| crystal | space group | case | method | remark | result |
|---|---|---|---|---|---|
| rearranged bare monoclinic HfO₂(001) after adsorption of 11.4 HCl/nm² | - | simulation cell with a 1.05 nm² cross-section parallel to the surface | rev-vdW-DF2//r2SCAN+rVV10 | a rebuilt layer, which a real surface needn't reach | shift of the vacuum level from the unmodified surface (against the potential deep in the slab) 0.25 eV |
| amorphous InGaZnO₄ (a-InGaZnO₄) | - | In atom (with a share of the trapped electrons; neighbours O at 2.20, 2.20, 2.21 and 2.29 Å; nearest metal Zn at 2.64 Å; 1.67 Å from the defect) at an O vacancy (charge 0; the missing O was bonded to 1 In, 1 Ga and 2 Zn; nearest metals In at 1.7 Å, Zn at 1.9 Å, Zn at 2.1 Å, Ga at 2.6 Å and In at 3.3 Å) | r2SCAN | such values missed their lab check, which had only other elements; a learned potential made the glass | quadrupole coupling C_Q of ¹¹⁵In -154 MHz; field-gradient asymmetry η 0.52 |
| NiSi2 | Fm-3m | free-standing 2.87 nm thick (100) film, 21 atomic layers, both faces Si-terminated, 300 K, current along [001] | r2SCAN | not checked against measurements | ballistic conductance per width (Fermi level shifted by -0.2 eV) 17.9 G₀/nm; ballistic conductance per width (Fermi level shifted by -0.1 eV) 19.2 G₀/nm; ballistic conductance per width (Fermi level shifted by +0.1 eV) 21.5 G₀/nm; ballistic conductance per width (Fermi level shifted by +0.2 eV) 21.3 G₀/nm |
| the reaction Al(acac)(CH3)* → Al(acac)* + CH3* on Mo(321) | - | acac: acetylacetonate | rev-vdW-DF2 | - | Al-C distance in the transition state (breaking bond) 2.55 Å; magnitude of the transition state's imaginary frequency (rigid slab) 33 cm-1; net Bader charge on the adsorbate in the transition state -0.58 e; zero-point correction to the forward barrier -0.03 eV |